{"compound": "amorphous In-Ga-O with In:Ga = 1:1", "system": "In atom (bonded to 4 O; 3.81 Å from the defect) at an O vacancy holding two H (charge 0; as two H on metals; the missing O was bonded to 2 In and 2 Ga; nearest metals Ga at 2.2 Å, Ga at 2.2 Å, In at 2.3 Å, In at 2.8 Å and In at 3.4 Å)", "method": "LAK on r2SCAN geometries", "remark": "such values missed their lab check, which had only other elements; a learned potential made the glass; the sign means little, as η is near 1", "¹¹⁵In NMR quadrupolar coupling parameter C_Q [MHz]": 228}
{"compound": "Mo(110), with half a layer of O in threefold hollows (2×1)", "system": "O atom (in C3H7O; bonded to C, and to 3 Mo of the surface) of reacted Ti(OiPr)4 (split into C9H21O3Ti (on Mo and O) and C3H7O (on Mo)), coverage 0.55 per nm²", "method": "r2SCAN ΔSCF on r2SCAN+rVV10 geometries", "remark": "not checked against measurements; other products may be lower", "core-level O 1s binding-energy shift (relative to O bonded to C and Ti in gaseous Ti(OiPr)4, after adding the adsorbate-free surface's work function) [eV]": 0.56, "initial-state part of the O 1s shift (relative to O bonded to C and Ti in gaseous Ti(OiPr)4, after adding the adsorbate-free surface's work function) [eV]": 3.00, "final-state (screening) part of the O 1s shift (relative to O bonded to C and Ti in gaseous Ti(OiPr)4, after adding the adsorbate-free surface's work function) [eV]": -2.44}
{"compound": "argutite (germanium oxide)", "system": "vanadium on the Ge site, charge -1, spin 1, about D2h symmetry, nucleus: Ge with 6 O at 1.85 to 1.93 Å, 3.42 Å from the atom with the most spin, mean of 4 alike", "method": "r2SCAN on HSE06 geometries", "remark": "the isotropic part lacks core polarization", "⁷³Ge Fermi contact hyperfine interaction [MHz]": -4.77, "uniaxial part (A∥ − A_iso)/2 of the Ge-73 hyperfine tensor [MHz]": -0.12}
{"compound": "aqueous cleavage of the Si-O bond of Si(OH)3-OB(OH)3⁻ (a cluster model of borosilicate glass) by HF2⁻ with NH4⁺", "system": "3 more waters included explicitly, 1 mol dm⁻³ etchant with its components already associated, proceeds associatively", "method": "ωB97M-V/SMD//B3LYP-D4", "remark": "this method missed its lab check", "gas-phase electronic component of the free-energy barrier at 25 °C [kJ mol⁻¹]": -82.4, "continuum solvation term of the activation Gibbs energy ΔG‡ at 25 °C [kJ mol⁻¹]": 51.8, "ΔZPE‡ at 25 °C [kJ mol⁻¹]": 13.7, "thermal contribution to the activation enthalpy (excluding zero-point energy) at 25 °C [kJ mol⁻¹]": -7.9, "-TΔS term in the Gibbs free energy barrier at 25 °C [kJ mol⁻¹]": 71.4}
{"compound": "one Zr atom on free-standing monolayer 1T-TiS2 with two S vacancies, one in each face and as close as they can be", "system": "where it lands", "method": "r2SCAN+rVV10", "QB(Zr) [e]": 1.42, "Hirshfeld magnetic moment of Zr [μ_B]": 0.11, "net spin magnetization [μ_B]": 4, "closest Zr–S distance [Å]": 2.45, "closest Zr–Ti distance [Å]": 2.84}
{"compound": "H-covered diamond(111)", "system": "neutral P atom on C's site, 0.88 nm² cell", "method": "r2SCAN+rVV10", "remark": "a carrier lies partly on the slab's underside; its k-points omit Γ, so the gap may be too wide", "slab HOMO level with P in the outermost atomic layer, relative to vacuum [eV]": -3.04, "LUS of the slab with P in the top atomic layer vs. E_vac [eV]": -1.33, "highest occupied level of the slab (with P in the top atomic layer, without that site's H, relative to vacuum) [eV]": -3.98, "lowest unoccupied level of the slab (with P in the top atomic layer, without that site's H, relative to vacuum) [eV]": -0.81}
{"compound": "single Co atom adsorbed on a pseudomorphic Ni bilayer on Cu(100)", "method": "transition-state theory on r2SCAN+rVV10 with PBEsol's prefactor", "remark": "not checked against measurements; the added element's arrangement is assumed", "surface-diffusion hop rate per path, lowest-barrier direction, 25 °C [s⁻¹]": 0.31, "surface-diffusion hop rate per path, lowest-barrier direction, 100 °C [s⁻¹]": 130, "surface-diffusion hop rate per path, lowest-barrier direction, 250 °C [s⁻¹]": 130000, "surface-diffusion hop rate per path, lowest-barrier direction, 400 °C [s⁻¹]": 6e+06}
{"compound": "H₂O₂ + Zn(OH)(SH)(H₂O)₂ → H₂O + Zn(OH)(OSH)(H₂O)₂ (in water)", "system": "1 mol dm⁻³ in pure water, undissociated forms, no explicit solvent", "method": "ωB97M-V/C-PCM//B3LYP-D4", "remark": "checked against only a few measurements", "Gibbs free energy of reaction at 25 °C [kJ mol⁻¹]": -150.2}